monoclinic SnAg4Ni (C2/m, no. 12), in the PdAg4Sn lattice by HSEsol → density of states N(E) averaged over approximately EF ± 0.2 eV 0.299 states/eV per atom